crystal  symmetry  system  theory  remark  result  measured
MoW2TaP4  Amm2  -  DFT (LDA)  -  E_f -0.73 eV per atom  -
C40 CrSi2  P6222  uniaxially strained by +4.5% along [11-20]  DD-r²SCANH  -  calculated direct band gap 0.912 eV  unstrained CrSi2 (P6222): smallest direct gap 0.67 eV (optical absorption)
PtNb4  Fmmm  -  MS-PBEl  -  V/N 17.2 Å³ per atom  -
Mn2GaSi  P4/mmm  -  DFT (r2SCAN)  doubtful  V/N 12.5 Å³ per atom  -